First-principles data

According to DFT-PBE, the platinum cobalt boride PtCoB2 (#11) (remark: doubtful: it includes the strain energy of another functional's geometry) has a ΔHf of -0.1 eV atom⁻¹.
According to vdW-DF, the cobalt nickel germanide CoNiGe (#156) (remark: doubtful: it includes the strain energy of another functional's geometry) has a ΔHf of 0.0 eV atom⁻¹.